Computed values

Task: estimate the GGA-PBEsol result for perovskite-type rubidium niobate (No. 38) (biaxially strained by -4.5% in the (001) plane, cell otherwise fixed) (remark: without LO-TO splitting).
Answer: ω_max(Γ) 633 cm⁻¹

Q: What does GGA-PBE give for HfZr (Pm-3m) (remark: without LO-TO splitting)?
A: The ω_max(Γ) is 152 cm⁻¹.